crystal & space group & system & functional & remark & result \\
\hline
tetragonal Al4 Ge2 La2 Rh1 & I4/mmm & - & BEEF-vdW & - & density of states N(E) averaged over approximately E$_F$ ± 0.2 eV 0.504 states/eV per atom \\
cubic Cd2 F1 N1 & Fd$\bar{3}$m & - & PET-MAD-S 1.6 (machine-learned potential) & - & polycrystalline longitudinal sound velocity 4.297 km/s; polycrystalline shear wave velocity 1.939 km/s; Debye temperature from elastic constants 267.7 K \\
rhombohedral Co1 In2 O6 Ti1 & R3 & (0001) biaxial strain, ε = +2.25% & GGA-PBEsol & - & magnetization M 0.30 μB per atom \\
LiCa2AgCl6 & R3 & at 1.5 GPa & HSE & - & unit cell dimension a 6.722 angstrom; unit-cell parameter c 18.33 angstrom; volumetric mass density 2.831 g/cm^3; nearest-neighbor distance averaged over all atoms 2.595 angstrom; minimum first-shell distance around Ag 2.640 angstrom; maximum first-shell Ag–neighbour separation r$_{max}$ 2.913 angstrom \\
tetragonal Co1 Fe3 Ta4 & P4/mmm & - & PET-OMat-S (machine-learned potential) & - & lowest zone-center optical phonon frequency (negative if imaginary) 92.89 cm^-1 \\
orthorhombic Ag1 Au1 Pd1 Sn1 & Ama2 & - & PET-OMAD-S (machine-learned potential) & - & cell volume per atom 17.2 Å³ per atom \\
trigonal Ga2 In5 N8 Sb1 & P3m1 & - & HSE & - & density of states N(E) averaged over approximately E$_F$ ± 0.4 eV 0.070 states/eV per atom \\
tetragonal As1 Au3 Ba2 Pb4 & P$\bar{4}$m2 & - & HISS & - & cell volume per atom 28.7 Å³ per atom \\
rhombohedral Al5 As2 N1 P2 & R3m & - & revTPSS & - & calculated E$_g$^dir 0.150 eV \\
trigonal Hf1 Se6 Zr2 & P$\bar{3}$1c & (0001) biaxial strain, ε = -1% & r²SCAN+D3(BJ) & - & perpendicular strain ε$_⊥$ along the (0001) normal 0.446 % \\
rhombohedral Mg2 Pb3 Se5 & R$\bar{3}$m & (11$\bar{2}$0) biaxial strain, ε = -1% & HSE & - & cell volume per atom 25.4 Å³ per atom \\
monoclinic Co7 Fe2 Pt3 & Cm & - & vdW-DF2 & - & magnetization M 1.51 μB per atom \\
rhombohedral Al1 As4 In6 P3 & R3m & - & MS1 & doubtful: it includes the strain energy of another functional's geometry & E$_f$ -0.04 eV/atom \\
tetragonal Al1 F6 Rb3 & I4/mmm & fixed Cs$_3$AlF$_6$ cell & TASK & - & CBM effective mass 0.58 m_e \\
hexagonal Mg1 Ni1 Zr1 & P$\bar{6}$2m & - & DFT-LDA & - & cell volume per atom 16.3 Å³ per atom \\
4H-Ag & - & uniaxial [11$\bar{2}$0] strain of +2%, laterally clamped & DFT-LDA & - & density of states N(E) averaged over approximately E$_F$ ± 0.2 eV 0.282 states/eV per atom; average band velocity magnitude at E$_F$ 13.52 10⁵ m/s; energy difference ΔE with respect to the unstrained lattice 3.648 meV/atom; axial stress under uniaxial loading (tensile positive) 3.248 GPa \\
rhombohedral C4 Ge3 Pb3 & R3m & - & SevenNet-l3i5 (machine-learned potential) & doubtful: it relaxed to a cell whose proportions differ from the given one's by over 8% & lowest zone-center optical phonon frequency (negative if imaginary) 14.02 cm^-1 \\
monoclinic Br2 Pb3 Te2 & C2/m & - & r²SCAN & - & calculated E$_g$^dir 1.443 eV \\
monoclinic Pt3 S8 Sn1 & C2/m & - & HSE & - & calculated E$_g$^dir 1.860 eV \\
La4N2O3 & C2/m & - & SevenNet-l3i5 (machine-learned potential) & - & isotropic shear modulus μ (Hill approximation) 27.57 GPa; VRH Young's modulus 74.54 GPa; Poisson's ratio (Hill) 0.352; polycrystalline longitudinal sound velocity 4.459 km/s; polycrystalline shear wave velocity 2.132 km/s; Debye temperature from elastic constants 266.5 K \\
tetragonal Mg1 N2 Ti1 & I4$_1$/amd & - & PET-MAD-S 1.6 (machine-learned potential) & without LO-TO splitting & highest phonon wavenumber at q = 0 (without LO–TO splitting) 587 cm^-1 \\
CdI2-type NiO$_2$ & - & +0.8% axial strain in the [1$\bar{1}$00] direction & r²SCAN+D3(BJ) & - & calculated electronic band gap 1.27 eV \\
Ti3FeTe6 & R-3 & - & HSE & - & density of states N(E) averaged over approximately E$_F$ ± 0.2 eV 0.488 states/eV per atom \\
cubic B6 Sr1 & Pm$\bar{3}$m & -2.25% axial strain in the [110] direction & PET-OMat-S (machine-learned potential) & without LO-TO splitting & highest phonon wavenumber at q = 0 (without LO–TO splitting) 1207 cm^-1 \\
Sc8BiSbTe6 & Fmm2 & - & GGA-PBEsol & - & density of states N(E) averaged over approximately E$_F$ ± 0.4 eV 0.656 states/eV per atom \\
trigonal Pb3 S1 Sn1 Te3 & P3m1 & - & SevenNet-l3i5 (machine-learned potential) & without LO-TO splitting & highest phonon wavenumber at q = 0 (without LO–TO splitting) 213 cm^-1 \\
monoclinic Mg4 S3 Se3 Sn2 & Cm & - & GGA-PBEsol & doubtful & CBM effective mass 0.19 m_e \\
gamma′-Ni$_3$Al & Pm$\bar{3}$m & biaxially strained by +2% in the (001) plane, cell otherwise fixed & EAM (force field) & - & energy difference ΔE with respect to the unstrained lattice 11.13 meV/atom; mean in-plane stress σ$_∥$ (positive = tensile) 7.813 GPa \\
monoclinic Ca1 Mg1 O7 V2 & C2 & - & PET-OMAD-S (machine-learned potential) & without LO-TO splitting & highest phonon wavenumber at q = 0 (without LO–TO splitting) 899 cm^-1 \\
tetragonal Ag1 Cu1 In1 & I4/mmm & - & r²SCAN & - & E$_f$ 0.07 eV/atom \\
Mn4CoAl5 & P4/mmm & - & PET-OMat-S (machine-learned potential) & - & lowest zone-center optical phonon frequency (negative if imaginary) 88.91 cm^-1 \\
tetragonal Al4 Fe1 Ge2 Sc2 & I4/mmm & - & r²SCAN & - & B$_0$ 102 GPa \\